Computed values

Crystal & Symmetry & Method & Remark & Energy of mixing from RbK2OCl and CsK2OCl in the P4/mbm structure [meV/atom] \\
\hline
tetragonal ordered Cs0.5Rb0.5K2OCl & P4/m & SCAN0 & doubtful: the cell and its end members may not have kept one structure & 3.384 \\